Calculated properties

## F-43m BeTe(110) on Fdd2 PtF4(110)
r2SCAN+rVV10 with HSE06 band edges results
valence band offset Ev(film) − Ev(substrate): 1.63 eV
conduction band offset Ec(film) − Ec(substrate): 0.712 eV

## cubic indium arsenide (110)/monoclinic yttrium disilicate (110) interface
r2SCAN+rVV10 with HSE06 band edges results
valence band offset Ev(film) − Ev(substrate): 3.20 eV
conduction band offset Ec(film) − Ec(substrate): -3.13 eV

## orthorhombic YCuS2(001)/cubic gallium arsenide (111)A interface, fit 3
r2SCAN+rVV10 with HSE06 band edges results
valence band offset Ev(film) − Ev(substrate): -1.90 eV
conduction band offset Ec(film) − Ec(substrate): -0.553 eV

## trigonal titanium disulfide (0001)/cubic potassium hexachlorostannate (111) interface
r2SCAN+rVV10 with HSE06 band edges results
valence band offset Ev(film) − Ev(substrate): 1.53 eV
conduction band offset Ec(film) − Ec(substrate): -1.55 eV

## Fm-3m NaF(100) on F-43m GaSb(110)
r2SCAN+rVV10 with HSE06 band edges results
valence band offset Ev(film) − Ev(substrate): -3.85 eV
conduction band offset Ec(film) − Ec(substrate): 4.37 eV

## cubic cesium hexachloroplumbate(IV) (110)/cubic indium phosphide (110) interface
r2SCAN+rVV10 with HSE06 band edges results
valence band offset Ev(film) − Ev(substrate): -2.18 eV
conduction band offset Ec(film) − Ec(substrate): -1.14 eV

## hexagonal BaAgSb(0001)/cubic strontium fluoride (111) interface
r2SCAN+rVV10 with HSE06 band edges results
valence band offset Ev(film) − Ev(substrate): 8.48 eV
conduction band offset Ec(film) − Ec(substrate): -0.241 eV

## tetragonal zirconia(001)/rhombohedral RbDyO2(0001) interface
r2SCAN+rVV10 with HSE06 band edges results
remark: 4f levels left out
valence band offset Ev(film) − Ev(substrate): -4.65 eV
conduction band offset Ec(film) − Ec(substrate): -3.99 eV

## X1-La2SiO5(10-1)/monoclinic magnesium tungstate (110) interface
r2SCAN+rVV10 with HSE06 band edges results
valence band offset Ev(film) − Ev(substrate): 1.03 eV
conduction band offset Ec(film) − Ec(substrate): 2.46 eV

## pyrite-type ruthenium diselenide (100)/tetragonal silver gallium sulfide (101) interface
r2SCAN+rVV10 with HSE06 band edges results
valence band offset Ev(film) − Ev(substrate): -0.0525 eV
conduction band offset Ec(film) − Ec(substrate): -1.10 eV

## orthorhombic disilicon dinitride oxide (100)/orthorhombic silicon disulfide (100) interface
r2SCAN+rVV10 with HSE06 band edges results
valence band offset Ev(film) − Ev(substrate): -1.38 eV
conduction band offset Ec(film) − Ec(substrate): 1.40 eV

## orthorhombic ruthenium diantimonide (010)/β-SiB3(100) interface
r2SCAN+rVV10 with HSE06 band edges results
valence band offset Ev(film) − Ev(substrate): 0.526 eV
conduction band offset Ec(film) − Ec(substrate): -1.14 eV